beta-Ga2Se3 [Cc] by LDA → mean electron effective mass 0.12 m_e
Ge3Si3N8 [C2], +2.25% biaxial strain in the (010) plane, other dimensions held by PBE → energy relative to the unstrained cell 14.86 meV/atom, mean in-plane stress, positive in tension 10.15 GPa